Computed values

As3Y2Zr [I4/mmm] by r²SCAN+SOC (remark: doubtful: it includes the strain energy of another functional's geometry) => ΔHf -1.6 eV atom⁻¹
beta-Nb2C [P-31m], Sn substituting for Nb, 1 in 18 by MS-PBEl (remark: doubtful: the average over energy may be far from the value at the Fermi level itself, and can even change the other way) => density of states within about 0.4 eV of the Fermi energy 0.452 states/eV per atom